Computed values

Calculations on the reaction Ru(EtCp)2 → C14H17Ru* + H* (by C-H scission; Ru(EtCp)2 = bis(ethylcyclopentadienyl)ruthenium) at a full inhibitor layer of 2,2,6,6-tetramethyl-3,5-heptanedione (enol) (bound by Hthd → C11H19O2* + ½ H2; 1.3 per nm²) on clean Cu(111) (in-plane cell area 1.48 nm²) with r2SCAN+rVV10 (remark: the inhibitors move aside, over an unknown barrier) yield a reacting C-H distance at the transition state of 1.74 Å, a reacting H-Cu distance at the transition state of 1.63 Å and a reacting C-Cu distance at the transition state of 2.14 Å.
Calculations on aqueous-phase scission of the silicon–germanium bond in Si(GeH3)2(OH)-GeH3 (a molecular model for SiGe) by HF (3 additional explicit water molecules, 1 M etchant, associative mechanism) with ωB97M-V/SMD//B3LYP-D4 (remark: this method missed its lab check) yield a Gibbs energy of the reactant complex relative to the separated reactants (25 °C) of 21.4 kJ/mol, a Gibbs energy of the first intermediate relative to the separated reactants (adduct, 25 °C) of 58.3 kJ/mol, a Gibbs energy of the second transition state relative to the separated reactants (Si-Ge breaks, 25 °C) of 71.9 kJ/mol, a Gibbs energy of the second intermediate relative to the separated reactants (with the bond broken and a new group on the center, 25 °C) of 64.3 kJ/mol and a Gibbs energy of the product complex relative to the separated reactants (25 °C) of -73.4 kJ/mol.
Calculations on the isolated neutral Fe–Ir diatomic system (lowest electronic state found, relative to the separated-atom limit) with scalar-relativistic Hartree-Fock (remark: not checked against measurements; lacks spin-orbit coupling, which matters here) yield an interaction energy (1 Å apart) of 143.8 eV, an interaction energy (1.1 Å apart) of 88.55 eV, an interaction energy (1.2 Å apart) of 55.49 eV, an interaction energy (1.3 Å apart) of 36.09 eV, an interaction energy (1.4 Å apart) of 24.71 eV and an interaction energy (1.5 Å apart) of 16.63 eV.
With r2SCAN + T-matrix and Boltzmann transport, we obtain for F(As) in InAs (neutral, F relaxed off-center, resembling a vacancy-interstitial pair) (remark: this method missed its lab check; the host's gap nearly or wholly closes in this functional; rough, as a distortion around the defect is nearly unstable) a lattice thermal conductivity at 300 K (1e17 defects/cm³) of 24.1 W/(m K), a lattice thermal conductivity at 300 K (1e18 defects/cm³) of 23.1 W/(m K), a lattice thermal conductivity at 300 K (1e19 defects/cm³) of 18.0 W/(m K), a lattice thermal conductivity at 300 K (1e20 defects/cm³) of 8.91 W/(m K) and a lattice thermal conductivity at 300 K (1e21 defects/cm³) of 3.47 W/(m K).
Calculations on gaseous Cu(NH2)(acac)⁺ (singlet, cation of: (acetylacetonato)(amido)copper) with r2SCAN-D4//ωB97X-D3(BJ) (remark: a ground state's spin is unsure) yield an electronic energy of the triplet relative to the singlet of 0.39 eV.
Calculations on an ordered monolayer of the phosphonic acid C6H7O3P (R-PO(OH)2 → RPO3* + H2, R = phenyl) on clean W(110) (surface density 4.04 molecules per nm², 2 in each cell) with rev-vdW-DF2 (remark: not checked against measurements) yield a reaction energy per molecule (from the uncoated surface and the gas, negative if favourable) of -3.76 eV, a reaction energy per area (from the uncoated surface and the gas, negative if favourable) of -15.2 eV/nm² and a work function of the uncoated surface of 5.07 eV.
With PBEsol ΔSCF on r2SCAN+rVV10 geometries, we obtain for an N atom (bonded to 2 C and Hf, and to Hf of the surface; N-C 1.46 to 1.48 Å, N-Hf 2.34 Å, N-surface Hf 2.38 Å) of intact adsorbed HfCp(NMe2)3 on clean (-111) face of HfO2 in the monoclinic phase (adsorbed at a surface density of 0.76 × 10¹⁴ per cm²) (remark: its lab check passed, but had no case like this) a core-level N 1s binding energy (from the vacuum level of the adsorbate-free surface, calibrated to one measured line) of 403.41 eV.
Calculations on N-doped amorphous In-Ga-O (one N_O, In:Ga = 3:1) (on a threefold-coordinated O site with In neighbors at 2.06, 2.07 and 2.10 Å in the pristine host) with r²SCAN (remark: a learned potential made the glass; not checked against measurements, and a related check on crystals missed; one site in one model; in a larger cell the conduction band may take its electrons) yield a transition level above valence band (+1/-1) of 1.30 eV.